DFT results

Compound & System & Functional & Remark & Result \\
\hline
a-InZnO (In:Zn = 5:1) & O atom (neighbours In at 2.08 Å (which has 6 O), In at 2.09 Å (5 O), Zn at 2.15 Å (5 O), Zn at 2.36 Å (5 O)), defect-free, quenched sample 3, 1 eV broadening, energy scale calibrated to ZnO's measured peak & r2SCAN with half a core hole & such values missed their lab check; a learned potential made the glass & onset of the O K-edge absorption (where the cross-section reaches 0.25 Mb) 531.13 eV; centroid of the O K-edge absorption (over 528 to 548 eV) 538.33 eV; peak energy of the O K-edge absorption (1st of 2 peaks) 536.7 eV; peak energy of the O K-edge absorption (2nd of 2 peaks) 545.7 eV \\
amorphous InGaZnO_x (In/Ga/Zn molar ratio 1/3/6) & O atom (neighbours Zn at 1.87 Å (which has 4 O), Zn at 1.91 Å (4 O), Zn at 1.92 Å (4 O)), defect-free, quenched sample 7, 1 eV broadening, energy scale calibrated to ZnO's measured peak & r2SCAN with half a core hole & such values missed their lab check; a learned potential made the glass & onset of the O K-edge absorption (where the cross-section reaches 0.25 Mb) 531.36 eV; centroid of the O K-edge absorption (over 528 to 548 eV) 538.83 eV; peak energy of the O K-edge absorption (1st of 3 peaks) 533.3 eV; peak energy of the O K-edge absorption (2nd of 3 peaks) 537.8 eV; peak energy of the O K-edge absorption (3rd of 3 peaks) 545.3 eV \\
amorphous InGaZnO_x (In/Ga/Zn molar ratio 2/3/1) & O atom (neighbours Zn at 1.98 Å (which has 4 O), In at 2.11 Å (5 O), In at 2.11 Å (6 O)), defect-free, quenched sample 8, 1 eV broadening, energy scale calibrated to ZnO's measured peak & r2SCAN with half a core hole & such values missed their lab check; a learned potential made the glass & onset of the O K-edge absorption (where the cross-section reaches 0.25 Mb) 531.05 eV; centroid of the O K-edge absorption (over 528 to 548 eV) 538.27 eV; peak energy of the O K-edge absorption (1st of 5 peaks) 532.5 eV; peak energy of the O K-edge absorption (2nd of 5 peaks) 535.8 eV; peak energy of the O K-edge absorption (3rd of 5 peaks) 537.5 eV; peak energy of the O K-edge absorption (4th of 5 peaks) 540.1 eV \\
a-GaZnO (Ga:Zn = 5:1) & O atom (neighbours Ga at 1.81 Å (which has 4 O), Ga at 1.82 Å (4 O), Zn at 2.07 Å (4 O); 3.41 Å from the defect) at an O vacancy (charge 0; the missing O was bonded to 2 Ga and 1 Zn; nearest metals Ga at 1.2 Å, Ga at 1.6 Å, Zn at 2.5 Å, Ga at 3.1 Å and Ga at 3.3 Å), 1 eV broadening, energy scale calibrated to ZnO's measured peak & r2SCAN with a full core hole & such values missed their lab check; a learned potential made the glass & onset of the O K-edge absorption (where the cross-section reaches 0.25 Mb) 532.47 eV; centroid of the O K-edge absorption (over 528 to 548 eV) 538.62 eV; peak energy of the O K-edge absorption (the only peak) 534.8 eV \\
a-InGaO (In:Ga = 1:1) & O atom (neighbours Ga at 1.84 Å (which has 4 O), In at 2.08 Å (5 O), In at 2.14 Å (5 O); 3.66 Å from the defect) at an O vacancy (charge +2; the missing O was bonded to 1 In and 2 Ga; nearest metals Ga at 1.7 Å, Ga at 1.8 Å, In at 2.1 Å, Ga at 2.9 Å and Ga at 3.2 Å), 1 eV broadening, energy scale calibrated to ZnO's measured peak & r2SCAN with a full core hole & such values missed their lab check; a learned potential made the glass; includes a lasting rearrangement of the glass & onset of the O K-edge absorption (where the cross-section reaches 0.25 Mb) 532.02 eV; centroid of the O K-edge absorption (over 528 to 548 eV) 538.45 eV; peak energy of the O K-edge absorption (1st of 3 peaks) 533.5 eV; peak energy of the O K-edge absorption (2nd of 3 peaks) 536.1 eV; peak energy of the O K-edge absorption (3rd of 3 peaks) 539.9 eV \\
a-InGaO (In:Ga = 1:5) & O atom (neighbours Ga at 1.85 Å (which has 4 O), Ga at 1.99 Å (5 O), In at 2.25 Å (6 O)), defect-free, quenched sample 4, 1 eV broadening, energy scale calibrated to ZnO's measured peak & r2SCAN with half a core hole & such values missed their lab check; a learned potential made the glass & onset of the O K-edge absorption (where the cross-section reaches 0.25 Mb) 531.79 eV; centroid of the O K-edge absorption (over 528 to 548 eV) 538.98 eV; peak energy of the O K-edge absorption (1st of 4 peaks) 534.2 eV; peak energy of the O K-edge absorption (2nd of 4 peaks) 536.3 eV; peak energy of the O K-edge absorption (3rd of 4 peaks) 539.8 eV; peak energy of the O K-edge absorption (4th of 4 peaks) 545.3 eV \\
underdense amorphous InGaZnO$_4$ of density 5.24 g/cm³ & random O atom, defect-free & r2SCAN with a full core hole & such values missed their lab check; a learned potential made the glass & onset of the O K-edge absorption (where the cross-section reaches 0.25 Mb, with 1 eV broadening, calibrated to ZnO's measured peak, mean over the 4 sites where it's bonded to 1 Ga and 2 Zn) 532.20 eV; onset of the O K-edge absorption (where the cross-section reaches 0.25 Mb, with 1 eV broadening, calibrated to ZnO's measured peak, mean over the 3 sites where it's bonded to 2 In and 1 Ga) 531.84 eV; onset of the O K-edge absorption (where the cross-section reaches 0.25 Mb, with 1 eV broadening, calibrated to ZnO's measured peak, mean over the 7 sites where it's bonded to 2 In and 2 Zn) 531.87 eV; onset of the O K-edge absorption (where the cross-section reaches 0.25 Mb, with 1 eV broadening, calibrated to ZnO's measured peak, mean over the 6 sites where it's bonded to 1 In and 2 Ga) 532.26 eV; onset of the O K-edge absorption (where the cross-section reaches 0.25 Mb, with 1 eV broadening, calibrated to ZnO's measured peak, mean over the 13 sites where it's bonded to 1 In, 1 Ga and 1 Zn) 531.86 eV; onset of the O K-edge absorption (where the cross-section reaches 0.25 Mb, with 1 eV broadening, calibrated to ZnO's measured peak, mean over the 3 sites where it's bonded to 1 In, 1 Ga and 2 Zn) 532.15 eV \\
a-InZnO (In:Zn = 1:1) & random O atom, defect-free & r2SCAN with a full core hole & such values missed their lab check; a learned potential made the glass & onset of the O K-edge absorption (where the cross-section reaches 0.25 Mb, with 1 eV broadening, calibrated to ZnO's measured peak, mean over the 13 sites where it's bonded to 3 In and 1 Zn) 531.57 eV; onset of the O K-edge absorption (where the cross-section reaches 0.25 Mb, with 1 eV broadening, calibrated to ZnO's measured peak, mean over the 6 sites where it's bonded to 4 In) 531.35 eV; onset of the O K-edge absorption (where the cross-section reaches 0.25 Mb, with 1 eV broadening, calibrated to ZnO's measured peak, mean over the 8 sites where it's bonded to 1 In and 3 Zn) 532.03 eV; centroid of the O K-edge absorption (over 528 to 548 eV, with 1 eV broadening, calibrated to ZnO's measured peak, mean over 56 sites) 538.30 eV; centroid of the O K-edge absorption (over 528 to 548 eV, with 1 eV broadening, calibrated to ZnO's measured peak, lowest of 56 sites) 537.48 eV; centroid of the O K-edge absorption (over 528 to 548 eV, with 1 eV broadening, calibrated to ZnO's measured peak, highest of 56 sites) 538.76 eV \\
Ga$_2$O$_3$ in the amorphous state & O atom (of a hydroxyl; neighbours Ga at 1.87 Å (which has 4 O), Ga at 1.98 Å (5 O); H at 0.983 Å; 0.98 Å from the defect) at interstitial H (charge +1; as a hydroxyl; nearest metals Ga at 2.4 Å, Ga at 2.5 Å, Ga at 2.8 Å, Ga at 3.0 Å and Ga at 3.1 Å), 1 eV broadening, energy scale calibrated to ZnO's measured peak & LAK with a full core hole on r2SCAN geometries & such values missed their lab check; a learned potential made the glass; includes a lasting rearrangement of the glass & onset of the O K-edge absorption (where the cross-section reaches 0.25 Mb) 533.87 eV; centroid of the O K-edge absorption (over 528 to 548 eV) 539.85 eV; peak energy of the O K-edge absorption (1st of 2 peaks) 538.4 eV; peak energy of the O K-edge absorption (2nd of 2 peaks) 540.6 eV \\
amorphous InGaZnO_x (In/Ga/Zn molar ratio 2/1/1) & O atom (neighbours In at 2.05 Å (which has 5 O), In at 2.12 Å (5 O), In at 2.13 Å (6 O)), defect-free, quenched sample 6, 1 eV broadening, energy scale calibrated to ZnO's measured peak & r2SCAN with a full core hole & such values missed their lab check; a learned potential made the glass & onset of the O K-edge absorption (where the cross-section reaches 0.25 Mb) 531.35 eV; centroid of the O K-edge absorption (over 528 to 548 eV) 538.17 eV; peak energy of the O K-edge absorption (1st of 4 peaks) 532.7 eV; peak energy of the O K-edge absorption (2nd of 4 peaks) 537.3 eV; peak energy of the O K-edge absorption (3rd of 4 peaks) 540.3 eV; peak energy of the O K-edge absorption (4th of 4 peaks) 544.6 eV \\
amorphous InGaZnO_x (In/Ga/Zn molar ratio 3/2/1) & O atom (neighbours Ga at 2.08 Å (which has 4 O), In at 2.09 Å (5 O), In at 2.14 Å (5 O), In at 2.50 Å (6 O); 2.47 Å from the defect) at an O vacancy (charge +2; the missing O was bonded to 1 In, 1 Ga and 1 Zn; nearest metals Ga at 2.2 Å, In at 2.5 Å, Zn at 2.6 Å, In at 3.1 Å and Ga at 3.5 Å), 1 eV broadening, energy scale calibrated to ZnO's measured peak & LAK with a full core hole on r2SCAN geometries & such values missed their lab check; a learned potential made the glass & onset of the O K-edge absorption (where the cross-section reaches 0.25 Mb) 531.39 eV; centroid of the O K-edge absorption (over 528 to 548 eV) 538.33 eV; peak energy of the O K-edge absorption (1st of 3 peaks) 532.5 eV; peak energy of the O K-edge absorption (2nd of 3 peaks) 538.8 eV; peak energy of the O K-edge absorption (3rd of 3 peaks) 545.2 eV \\
amorphous InGaZnO_x (In/Ga/Zn molar ratio 1/3/2) & O atom (neighbours Ga at 1.83 Å (which has 4 O), Ga at 1.88 Å (4 O), Zn at 2.02 Å (4 O)), defect-free, quenched sample 5, 1 eV broadening, energy scale calibrated to ZnO's measured peak & LAK with a full core hole on r2SCAN geometries & such values missed their lab check; a learned potential made the glass & onset of the O K-edge absorption (where the cross-section reaches 0.25 Mb) 532.53 eV; centroid of the O K-edge absorption (over 528 to 548 eV) 538.74 eV; peak energy of the O K-edge absorption (1st of 4 peaks) 534.5 eV; peak energy of the O K-edge absorption (2nd of 4 peaks) 536.9 eV; peak energy of the O K-edge absorption (3rd of 4 peaks) 543.7 eV; peak energy of the O K-edge absorption (4th of 4 peaks) 546.6 eV \\
amorphous In-Ga oxide (In:Ga = 2:1) & mean spectrum of 8 random O atoms, defect-free, quenched sample 3, 1 eV broadening, energy scale calibrated to ZnO's measured peak & r2SCAN with a full core hole & such values missed their lab check; a learned potential made the glass & onset of the O K-edge absorption (where the cross-section reaches 0.25 Mb) 531.49 eV; centroid of the O K-edge absorption (over 528 to 548 eV) 538.36 eV; peak energy of the O K-edge absorption (1st of 2 peaks) 533.3 eV; peak energy of the O K-edge absorption (2nd of 2 peaks) 538.8 eV \\
amorphous InGaZnO_x (In/Ga/Zn molar ratio 1/2/1) & O atom (neighbours Ga at 1.81 Å (which has 4 O), Zn at 1.83 Å (3 O), Zn at 1.96 Å (4 O); 2.87 Å from the defect) at an O vacancy (charge +2; the missing O was bonded to 1 In, 1 Ga and 1 Zn; nearest metals Zn at 2.4 Å, Ga at 2.8 Å, In at 2.9 Å, Ga at 3.1 Å and Ga at 3.2 Å), 1 eV broadening, energy scale calibrated to ZnO's measured peak & LAK with a full core hole on r2SCAN geometries & such values missed their lab check; a learned potential made the glass & onset of the O K-edge absorption (where the cross-section reaches 0.25 Mb) 531.80 eV; centroid of the O K-edge absorption (over 528 to 548 eV) 538.33 eV; peak energy of the O K-edge absorption (1st of 3 peaks) 534.9 eV; peak energy of the O K-edge absorption (2nd of 3 peaks) 538.4 eV; peak energy of the O K-edge absorption (3rd of 3 peaks) 543.9 eV \\
amorphous In-Ga-Zn oxide (In:Ga:Zn = 2:1:3) & O atom (neighbours Zn at 1.95 Å (which has 4 O), Zn at 1.98 Å (4 O), Zn at 1.98 Å (4 O), Zn at 2.04 Å (4 O)), defect-free, quenched sample 4, 1 eV broadening, energy scale calibrated to ZnO's measured peak & r2SCAN with a full core hole & such values missed their lab check; a learned potential made the glass & onset of the O K-edge absorption (where the cross-section reaches 0.25 Mb) 531.95 eV; centroid of the O K-edge absorption (over 528 to 548 eV) 538.60 eV; peak energy of the O K-edge absorption (1st of 3 peaks) 533.7 eV; peak energy of the O K-edge absorption (2nd of 3 peaks) 537.5 eV; peak energy of the O K-edge absorption (3rd of 3 peaks) 543.9 eV \\
amorphous In2O3 & O atom (neighbours In at 2.11 Å (which has 5 O), In at 2.14 Å (5 O), In at 2.33 Å (6 O), In at 2.39 Å (6 O); 2.53 Å from the defect) at an O vacancy (charge +2; the missing O was bonded to 3 In; nearest metals In at 2.3 Å, In at 2.3 Å, In at 2.6 Å, In at 3.0 Å and In at 3.5 Å), 1 eV broadening, energy scale calibrated to ZnO's measured peak & r2SCAN with half a core hole & such values missed their lab check; a learned potential made the glass; includes a lasting rearrangement of the glass & onset of the O K-edge absorption (where the cross-section reaches 0.25 Mb) 530.57 eV; centroid of the O K-edge absorption (over 528 to 548 eV) 538.28 eV; peak energy of the O K-edge absorption (1st of 3 peaks) 534.0 eV; peak energy of the O K-edge absorption (2nd of 3 peaks) 538.9 eV; peak energy of the O K-edge absorption (3rd of 3 peaks) 542.1 eV \\
a-GaZnO (Ga:Zn = 1:5) & O atom (neighbours Zn at 1.77 Å (which has 2 O), Zn at 1.91 Å (4 O), Zn at 1.92 Å (4 O); 3.07 Å from the defect) at an O vacancy (charge +2; the missing O was bonded to 1 Ga and 2 Zn; nearest metals Ga at 1.8 Å, Zn at 2.1 Å, Zn at 2.5 Å, Zn at 3.2 Å and Zn at 3.6 Å), 1 eV broadening, energy scale calibrated to ZnO's measured peak & r2SCAN with half a core hole & such values missed their lab check; a learned potential made the glass & onset of the O K-edge absorption (where the cross-section reaches 0.25 Mb) 531.26 eV; centroid of the O K-edge absorption (over 528 to 548 eV) 539.00 eV; peak energy of the O K-edge absorption (1st of 3 peaks) 535.3 eV; peak energy of the O K-edge absorption (2nd of 3 peaks) 536.9 eV; peak energy of the O K-edge absorption (3rd of 3 peaks) 547.0 eV \\
a-GaZnO (Ga:Zn = 2:1) & O atom (neighbours Ga at 1.84 Å (which has 4 O), Ga at 1.94 Å (5 O), Zn at 2.03 Å (5 O), Zn at 2.15 Å (5 O)), defect-free, quenched sample 2, 1 eV broadening, energy scale calibrated to ZnO's measured peak & r2SCAN with half a core hole & such values missed their lab check; a learned potential made the glass & onset of the O K-edge absorption (where the cross-section reaches 0.25 Mb) 532.80 eV; centroid of the O K-edge absorption (over 528 to 548 eV) 539.51 eV; peak energy of the O K-edge absorption (1st of 3 peaks) 535.1 eV; peak energy of the O K-edge absorption (2nd of 3 peaks) 537.1 eV; peak energy of the O K-edge absorption (3rd of 3 peaks) 542.4 eV \\
a-GaZnO (Ga:Zn = 1:1) & O atom (neighbours Ga at 1.85 Å (which has 3 O), Ga at 1.88 Å (4 O), Zn at 1.92 Å (3 O); 2.8 Å from the defect) at an O vacancy (charge 0; the missing O was bonded to 2 Ga and 2 Zn; nearest metals Zn at 1.7 Å, Ga at 1.8 Å, Ga at 1.8 Å, Zn at 2.6 Å and Zn at 3.1 Å), 1 eV broadening, energy scale calibrated to ZnO's measured peak & r2SCAN with a full core hole & such values missed their lab check; a learned potential made the glass & onset of the O K-edge absorption (where the cross-section reaches 0.25 Mb) 532.43 eV; centroid of the O K-edge absorption (over 528 to 548 eV) 538.86 eV; peak energy of the O K-edge absorption (1st of 4 peaks) 533.6 eV; peak energy of the O K-edge absorption (2nd of 4 peaks) 537.2 eV; peak energy of the O K-edge absorption (3rd of 4 peaks) 541.7 eV; peak energy of the O K-edge absorption (4th of 4 peaks) 546.2 eV \\
amorphous InGaZnO_x (In/Ga/Zn molar ratio 2/2/1) & O atom (neighbours Ga at 1.83 Å (which has 4 O), Zn at 1.92 Å (4 O), In at 2.07 Å (5 O)), defect-free, quenched sample 7, 1 eV broadening, energy scale calibrated to ZnO's measured peak & r2SCAN with a full core hole & such values missed their lab check; a learned potential made the glass & onset of the O K-edge absorption (where the cross-section reaches 0.25 Mb) 531.97 eV; centroid of the O K-edge absorption (over 528 to 548 eV) 538.58 eV; peak energy of the O K-edge absorption (1st of 2 peaks) 537.1 eV; peak energy of the O K-edge absorption (2nd of 2 peaks) 542.5 eV \\
amorphous InGaZnO_x (In/Ga/Zn molar ratio 5/1/6) & O atom (neighbours Ga at 1.81 Å (which has 4 O), Zn at 2.13 Å (4 O), In at 2.18 Å (6 O), In at 2.30 Å (6 O)), defect-free, quenched sample 7, rearranged to a lower form, 1 eV broadening, energy scale calibrated to ZnO's measured peak & LAK with a full core hole on r2SCAN geometries & such values missed their lab check; a learned potential made the glass & onset of the O K-edge absorption (where the cross-section reaches 0.25 Mb) 532.27 eV; centroid of the O K-edge absorption (over 528 to 548 eV) 538.58 eV; peak energy of the O K-edge absorption (1st of 3 peaks) 534.0 eV; peak energy of the O K-edge absorption (2nd of 3 peaks) 537.9 eV; peak energy of the O K-edge absorption (3rd of 3 peaks) 540.6 eV \\
amorphous InGaZnO_x (In/Ga/Zn molar ratio 1/4/1) & O atom (neighbours Ga at 1.86 Å (which has 4 O), Ga at 1.87 Å (4 O), Zn at 2.32 Å (5 O), In at 2.42 Å (4 O); 3.23 Å from the defect) at an O vacancy (charge 0; the missing O was bonded to 1 In and 1 Ga; nearest metals Ga at 1.6 Å, In at 1.7 Å, Ga at 2.8 Å, Zn at 3.0 Å and Ga at 3.7 Å), 1 eV broadening, energy scale calibrated to ZnO's measured peak & r2SCAN with a full core hole & such values missed their lab check; a learned potential made the glass & onset of the O K-edge absorption (where the cross-section reaches 0.25 Mb) 532.37 eV; centroid of the O K-edge absorption (over 528 to 548 eV) 538.32 eV; peak energy of the O K-edge absorption (1st of 2 peaks) 534.8 eV; peak energy of the O K-edge absorption (2nd of 2 peaks) 536.6 eV \\
amorphous InGaZnO_x (In/Ga/Zn molar ratio 4/1/1) & O atom (neighbours Zn at 1.97 Å (which has 4 O), In at 2.10 Å (6 O), In at 2.11 Å (6 O), In at 2.39 Å (6 O)), defect-free, quenched sample 7, rearranged to a lower form, 1 eV broadening, energy scale calibrated to ZnO's measured peak & r2SCAN with a full core hole & such values missed their lab check; a learned potential made the glass & onset of the O K-edge absorption (where the cross-section reaches 0.25 Mb) 531.49 eV; centroid of the O K-edge absorption (over 528 to 548 eV) 538.64 eV; peak energy of the O K-edge absorption (1st of 2 peaks) 532.7 eV; peak energy of the O K-edge absorption (2nd of 2 peaks) 539.9 eV \\
a-InZnO (In:Zn = 1:5) & O atom (neighbours Zn at 1.95 Å (which has 4 O), Zn at 2.01 Å (4 O), Zn at 2.01 Å (4 O), In at 2.19 Å (5 O)), defect-free, quenched sample 2, 1 eV broadening, energy scale calibrated to ZnO's measured peak & r2SCAN with half a core hole & such values missed their lab check; a learned potential made the glass & onset of the O K-edge absorption (where the cross-section reaches 0.25 Mb) 531.61 eV; centroid of the O K-edge absorption (over 528 to 548 eV) 538.82 eV; peak energy of the O K-edge absorption (1st of 4 peaks) 534.1 eV; peak energy of the O K-edge absorption (2nd of 4 peaks) 536.4 eV; peak energy of the O K-edge absorption (3rd of 4 peaks) 540.6 eV; peak energy of the O K-edge absorption (4th of 4 peaks) 545.3 eV \\